According to GGA-PBEsol, RaIrPtSe6 [P312, trigonal] has a volume of 28.8 Å³/atom.
At the PET-MAD-S 1.6+D3(BJ) (machine-learned potential) level, ordered Mg0.4Cd0.6Se0.6Te0.4 [R3m, rhombohedral] ((10-10) biaxial strain, ε = -3%) shows a strain energy per atom of 11.07 meV per atom and a ⟨σ∥⟩ (tension positive) of -1.949 GPa.
At the GGA-PBEsol level, Sr2Mo2CP2 [C2/m, monoclinic] ((100) biaxial strain, ε = +2%) shows an electronic density of states near the Fermi level (within about 0.2 eV) of 0.695 states/eV per atom, a strain energy per atom of 5.497 meV per atom and a ⟨σ∥⟩ (tension positive) of 2.242 GPa.
According to PET-MAD-S 1.6 (machine-learned potential), ordered Cd0.25Zn0.5Hg0.25Te [I-4, tetragonal] (remark: without LO-TO splitting) has a maximum zone-center phonon frequency (no LO-TO splitting) of 179 cm⁻¹.